Calculated properties

formula & space group & case & theory & remark & result \\
\hline
CoSnF6 & R-3 & Cu substituting for Co, 1 in 4 & r2SCAN+rVV10 & - & total magnetization of the cell 10 μB; max. atomic spin moment ms 2.743 μB \\
chalcopyrite CuGaSe2 & I-42d & Hf_{Cu}, on 1 of 8 sublattice sites & r2SCAN+rVV10 & doubtful: the moment doesn't fit the electron count, so bands are partly filled on this k-mesh & total magnetization of the cell 1.824 μB; max. atomic spin moment ms 0.593 μB \\
monoclinic ordered AlP0.125As0.625Sb0.25 & Pm & Al_{i}⁰, cell size N_atoms = 48 & RS-DDH & doubtful & total magnetization of the cell 1 μB \\
chalcopyrite CuBS2 & - & Te_{Cu}, on 1 of 8 sublattice sites & MS1 & doubtful & total magnetization of the cell 1 μB; max. atomic spin moment ms 0.319 μB \\